Simulation summary

Compound  Symmetry  Case  Functional  50% thermal conductivity accumulation frequency [cm⁻¹]  90% thermal conductivity accumulation frequency [cm⁻¹]
TiCoBi  No. 216  for T = 600 K  r²SCAN  71  114
Ba6As3O  No. 36  for T = 300 K  r2SCAN+rVV10  23  57
Ba2CrO4  No. 14  for T = 300 K  r2SCAN+U  43  335
lithium manganese phosphate (LiMnPO4)  No. 63  for T = 300 K  r2SCAN+U  88  202
cadmium sulfide (CdS)  No. 160  for T = 300 K  r2SCAN+rVV10  35  72
Li2BeSiTe4  No. 82  for T = 300 K  r2SCAN+rVV10  33  85
CrP2O8  C2/c  at 300 K  r²SCAN  89  257
CaMg3O4  No. 65  for T = 600 K  r²SCAN  141  383
D022 VPt3  No. 139  for T = 600 K  r²SCAN  70  152
SrBiO2I  No. 63  for T = 600 K  r²SCAN  48  343
SmPS  No. 62  for T = 300 K  r²SCAN  64  144
γ-tellurium dioxide  -  for T = 600 K  r²SCAN  39  279
TiSi2-type RuAl2  -  for T = 600 K  r²SCAN  115  297
SnGeO3  No. 148  for T = 300 K  r2SCAN+rVV10  47  112
nickel dioxide (NiO2)  No. 186  for T = 600 K  r2SCAN+U+rVV10  173  345
CoGa2S4  I-42m  at 600 K  r²SCAN  54  110